{"compound": "CsFe2PSb", "space_group": "Cmcm, #63", "method": "TM", "remark": "doubtful: it includes the strain energy of another functional's geometry", "mixing enthalpy with respect to I4/mmm CsFe2P2 and I4/mmm CsFe2Sb2 [meV per atom]": 85.22}